{"formula": "unsupported (100) nanosheet comprising 6 cationic layers of orthorhombic Pca21-Hf0.5Zr0.5O2", "case": "polar axis c, Hf and Zr in alternate planes, 1×2 cell, bare, doped with 1 Ta for Hf and 1 N for O per 51 Å² cell, dopants in the middle layers", "xc": "r2SCAN+rVV10", "remark": "not checked against measurements; the doped film is only metastable", "average effective coordination number of Ta": 5.6, "mean Ta–ligand bond length [angstrom]": 2.020, "mean net atomic charge of Ta from Bader analysis [e]": 2.86, "mean number of cations bound to N": 4, "mean N–ligand bond length [angstrom]": 2.150, "mean net atomic charge of N from Bader analysis [e]": -1.61}